Calculated properties

Within HSE06, AlLa$_{3}$S$_{7}$Ti (P6$_{3}$, hexagonal) is found to have a calculated least direct gap of 1.29 eV and a calculated band gap with spin-orbit coupling of 1.24 eV.

Within HSE06, AlGe$_{4}$InNa$_{2}$ (Cc, monoclinic) is found to have a calculated least direct gap of 1.18 eV.

Al$_{2}$Cs$_{4}$Hg$_{3}$In$_{2}$Te$_{12}$Zn (C2/c, monoclinic) was studied in HSE06, where its calculated least direct gap equals 1.90 eV.

Ga$_{3}$In$_{3}$Te$_{14}$Tl$_{2}$ (I-4, tetragonal) was studied in HSE06, where its calculated least direct gap equals 1.54 eV.